Simulation summary

Crystal & System & Method & Remark & Result \\
\hline
bare NiAl(110) & ordered monolayer of the thiol C12H23F3S (R-SH → RS* + ½ H2, R = 12,12,12-trifluorododecyl) & BEEF-vdW on rev-vdW-DF2 geometries & not checked against measurements; a small difference, which magnifies errors & differential reaction energy per molecule from 2.89 to 3.46 molecules/nm² (negative = favorable) -2.4 eV; differential reaction energy per molecule from 3.46 to 4.33 molecules/nm² (negative = favorable) -1.2 eV \\
bare SnO2(110) in the rutile structure & ordered monolayer of the thiol C11H24OS (R-SH → RS* + H*, R = 11-hydroxyundecyl, H* on a surface anion) & BEEF-vdW on rev-vdW-DF2 geometries & not checked against measurements; sensitive to the slab's thickness; a small difference, which magnifies errors & differential reaction energy per molecule from 2.33 to 3.11 molecules/nm² (negative = favorable) -1.5 eV; differential reaction energy per molecule from 3.11 to 4.66 molecules/nm² (negative = favorable) -0.6 eV \\
bare (10-10)-oriented GaN surface & ordered monolayer of the phosphonic acid C12H27O3P (R-PO(OH)2 → RPO3H* + H*, R = dodecyl, H* on a surface anion) & BEEF-vdW on rev-vdW-DF2 geometries & not checked against measurements; a small difference, which magnifies errors; at one density or more, protons moved, so the layer isn't quite the equation's product & differential reaction energy per molecule from 2.43 to 3.04 molecules/nm² (negative = favorable) -5.6 eV; differential reaction energy per molecule from 3.04 to 4.06 molecules/nm² (negative = favorable) -2.3 eV \\
bare (10-10)-oriented AlN surface & ordered monolayer of the amine C18H39N (R-NH2 → RNH2*, R = octadecyl) & optB88-vdW on rev-vdW-DF2 geometries & not checked against measurements; a small difference, which magnifies errors; at one density or more, protons moved, so the layer isn't quite the equation's product & differential reaction energy per molecule from 2.59 to 3.24 molecules/nm² (negative = favorable) -4.5 eV; differential reaction energy per molecule from 3.24 to 4.32 molecules/nm² (negative = favorable) -4.6 eV \\
bare Ti(0001) & ordered monolayer of the amine C10H6F17N (R-NH2 → RNH2*, R = 1H,1H,2H,2H-perfluorodecyl) & optB88-vdW on rev-vdW-DF2 geometries & not checked against measurements; r2SCAN+rVV10's magnetism here may be an artefact; a small difference, which magnifies errors; at one density or more, without spin, though the layer may be magnetic & differential reaction energy per molecule from 2.25 to 2.69 molecules/nm² (negative = favorable) -2.9 eV; differential reaction energy per molecule from 2.69 to 3.37 molecules/nm² (negative = favorable) -2.1 eV \\
bare Ni(111) & ordered monolayer of the sulfonic acid C4H10O3S (R-SO3H → RSO3* + ½ H2, R = butyl) & optB88-vdW on rev-vdW-DF2 geometries & not checked against measurements; a small difference, which magnifies errors & differential reaction energy per molecule from 3.21 to 3.85 molecules/nm² (negative = favorable) -1.0 eV; differential reaction energy per molecule from 3.85 to 4.81 molecules/nm² (negative = favorable) -2.0 eV \\
pristine Al(111) & ordered monolayer of the phosphonic acid C12H11O3P (R-PO(OH)2 → RPO3H* + ½ H2, R = biphenyl-4-yl) & r²SCAN+rVV10 on rev-vdW-DF2 geometries & not checked against measurements; a thicker slab binds a little more weakly; a small difference, which magnifies errors; at one density or more, a proton has passed between the heads, so the equation gives their average form & differential reaction energy per molecule from 3.63 to 4.15 molecules/nm² (negative = favorable) -2.9 eV; differential reaction energy per molecule from 4.15 to 4.84 molecules/nm² (negative = favorable) -2.4 eV \\
pristine Ag(111) & ordered monolayer of the phosphonic acid C7H9O3P (R-PO(OH)2 → RPO3H* + ½ H2, R = benzyl) & optB88-vdW on rev-vdW-DF2 geometries & not checked against measurements; a small difference, which magnifies errors & differential reaction energy per molecule from 3.47 to 3.97 molecules/nm² (negative = favorable) -1.7 eV; differential reaction energy per molecule from 3.97 to 4.63 molecules/nm² (negative = favorable) -2.1 eV \\
bare (110)-oriented RuO2 surface & ordered monolayer of the carboxylic acid C19H38O2 (R-COOH → RCOO* + H*, R = octadecyl, H* on a surface anion) & r²SCAN+rVV10 on rev-vdW-DF2 geometries & not checked against measurements; r2SCAN+rVV10's magnetism here may be an artefact; a small difference, which magnifies errors; at one density or more, without spin, though the layer may be magnetic & differential reaction energy per molecule from 2.55 to 3.40 molecules/nm² (negative = favorable) -3.0 eV \\
bare Mo(110) & ordered monolayer of the carboxylic acid C12H25NO2 (R-COOH → RCOO* + ½ H2, R = 11-aminoundecyl) & BEEF-vdW on rev-vdW-DF2 geometries & not checked against measurements; a small difference, which magnifies errors; at one density or more, a carboxylate has bent over, and binds through its carbon too & differential reaction energy per molecule from 3.58 to 4.09 molecules/nm² (negative = favorable) -1.3 eV; differential reaction energy per molecule from 4.09 to 4.77 molecules/nm² (negative = favorable) -2.8 eV \\
bare tetragonal SrTiO3(001), TiO2-ended & ordered monolayer of the alcohol C12H26O (R-OH → RO* + H*, R = dodecyl, H* on a surface anion) & BEEF-vdW on rev-vdW-DF2 geometries & not checked against measurements; a small difference, which magnifies errors; at one density or more, protons moved, so the layer isn't quite the equation's product & differential reaction energy per molecule from 3.30 to 4.95 molecules/nm² (negative = favorable) -1.4 eV \\
pristine Cu(100) & ordered monolayer of the sulfonic acid C4H10O3S (R-SO3H → RSO3* + ½ H2, R = butyl) & rev-vdW-DF2 & not checked against measurements; a small difference, which magnifies errors & differential reaction energy per molecule from 3.94 to 4.51 molecules/nm² (negative = favorable) -1.7 eV; differential reaction energy per molecule from 4.51 to 5.26 molecules/nm² (negative = favorable) -0.7 eV \\